rev-vdW-DF2 run on Sc substitutional at the W site of freestanding single-layer 2H-WS2 (remark: a further charge may be stable) finished: stable charge state at midgap Fermi level = -1 e
rev-vdW-DF2 run on an adatom of Mg on free-standing monolayer 2H-WSe2 finished: stable charge state at midgap Fermi level = 0.00 e
HSE06 run on Sb on In's site beside a vacancy of Se in free-standing monolayer InSe finished: stable charge state at midgap Fermi level = 0.00 e, maximum stable charge state = 2 e, most negative stable charge state = -1 e
rev-vdW-DF2 run on NH3-for-S substitution in a suspended 2H-MoS2 monolayer finished: stable charge state at midgap Fermi level = 0.00 e